Simulation summary

LiPrCo26Ni14Al4B12 in R3m was studied in r²SCAN, where its density of states at the Fermi energy equals 0.63 per eV per atom.
Within r²SCAN, Zn₅Ga₁₆Sn₃SbAs₂₃ in P1 is found to have a density of states at the Fermi energy of 0.16 per eV per atom.
Within r²SCAN, TaNi₄IrCuTe₂ in C2/m is found to have a density of states at the Fermi energy of 0.364 per eV per atom.
Zr7WN8 in Fm-3m was studied in r²SCAN, where its density of states at the Fermi energy equals 0.37 per eV per atom.
TmTi₃₁C₃₂ in C2/m was studied in r²SCAN, where its density of states at the Fermi energy equals 0.124 per eV per atom.
SrPd₅Pt₃TlSi₈ in P1 was studied in r²SCAN, where its density of states at the Fermi energy equals 0.147 per eV per atom.
Within r²SCAN, CaGe in Cmcm is found to have a density of states at the Fermi energy of 0.337 per eV per atom.
Within OFR2, Mo₉Zn₇Al₂₀ in C2/m is found to have a density of states at the Fermi energy of 0.17 per eV per atom.
Within r²SCAN, NiZr2Te4 in Pm (no spin) is found to have a density of states at the Fermi energy of 0.078 per eV per atom.
HfTi2TaNbC5 in Cm was studied in r²SCAN, where its density of states at the Fermi energy equals 0.27 per eV per atom.
Gd3Ir2Te in Pmn21 was studied in r2SCAN+rVV10, where its density of states at the Fermi energy equals 0.40 per eV per atom.
Ta₄₉Ni₁₁Si₁₂ in P422 was studied in r²SCAN, where its density of states at the Fermi energy equals 0.50 per eV per atom.
Within r²SCAN, BaLaPd₄Ge₂Si₂ in P4/mmm is found to have a density of states at the Fermi energy of 0.522 per eV per atom.
Within r²SCAN, IrB in P63/mmc is found to have a density of states at the Fermi energy of 0.143 per eV per atom.
Pd₂IrSbTe₂ in Pnma was studied in r²SCAN, where its density of states at the Fermi energy equals 0.462 per eV per atom.
Within r²SCAN, TaNiPd in P4/nmm is found to have a density of states at the Fermi energy of 0.388 per eV per atom.
PdSbO4 in Cmmm was studied in r²SCAN, where its density of states at the Fermi energy equals 0.189 per eV per atom.
Within r²SCAN, La₂Ir in P4₂/mnm is found to have a density of states at the Fermi energy of 0.764 per eV per atom.
Ba₃(O₂)₇ in Amm2 was studied in r2SCAN+rVV10, where its density of states at the Fermi energy equals 0.15 per eV per atom.
Ba₂C₂₀F₃ in Pmmm was studied in r²SCAN, where its density of states at the Fermi energy equals 0.078 per eV per atom.
Rh₂Pd₆ZnIn₇ in Fd3̄m was studied in r2SCAN+rVV10, where its density of states at the Fermi energy equals 0.32 per eV per atom.